DFT results

Ti(CH₃)Cl₃ on the Si-terminated (111) facet of TiSi₂ (C54 structure) after preadsorption of 3.7 N(CH₃)₂ per nm², in-plane cell area 1.36 nm² by rev-vdW-DF2 → Ti-C bond length of the adsorbed species 2.05 Å, C-H bond length of the adsorbed species 1.10 Å, d_max(Ti-Cl) within the adsorbate 2.23 Å